HgSnS<sub>2</sub> in P-6m2, no. 187 was studied in PET-OMAD-S (machine-learned potential) (remark: doubtful: it includes the strain energy of another functional's geometry), where its heat of formation equals -0.11 eV per atom. Within GGA-PBE, Cd<sub>4</sub>Ni<sub>2</sub>Se<sub>3</sub>Te<sub>3</sub> in Pm, no. 6 is found to have a heat of formation of -0.29 eV per atom. Within PET-OMat-S (machine-learned potential), LuVHg in I4mm (remark: not the ground state) is found to have a heat of formation of 0.12 eV per atom. Within MACE-MPA-0 (machine-learned potential), Pb<sub>2</sub>RuNbO<sub>6</sub> in P4/mbm, no. 127 is found to have a heat of formation of -1.68 eV per atom. Within GGA-PBE, TaPb<sub>2</sub>CGe<sub>2</sub> in P3m1, no. 156 is found to have a heat of formation of 0.71 eV per atom. Within PET-OMat-S (machine-learned potential), CaNiCl5 in C2/c is found to have a heat of formation of -1.39 eV per atom. Within GGA-PBE, Sc<sub>6</sub>SnB<sub>2</sub>Sb in P4/mmm, no. 123 (remark: doubtful: it includes the strain energy of another functional's geometry) is found to have a heat of formation of -0.66 eV per atom. TlBiTe2 in R-3m was studied in PW91, where its heat of formation equals -0.33 eV per atom.